Formula  Space group  Case  Theory  Remark  Result
SiO₂ (amorphous, low density)  -  reaction Si-O + H2 → Si-H + H-O of one molecule with one Si-O bond, Si–O site (1.64 Å, chosen for a low product energy), product: attacked Si bonded to 4 O, leaving O to 2 Si, angle 134° relative to the bond  r2SCAN+rVV10  the glass is a bond-switching model  distance from the attacked Si to the leaving O 3.40 Å; distance from the attacked Si to the molecule's attacking H 1.46 Å; distance from the molecule's attacking H to the transferred H 3.21 Å; distance from the leaving O to the transferred H 0.97 Å
diamond cubic Si  Fd-3m  Au on Si's site next to In on Si's site, charge 0, spin 1, about C3v symmetry, nucleus: Au with 3 Si at 2.40 to 2.41 Å and 1 In at 2.75 Å, part of the defect and with the most spin  HSE  transition-metal guests' couplings missed their lab check; the ground state is unsure; the orbital term is left out, and may be large  isotropic ¹⁹⁷Au hyperfine coupling a -44.7 MHz; axial ¹⁹⁷Au hyperfine coupling b (A∥ = a + 2b) -10.6 MHz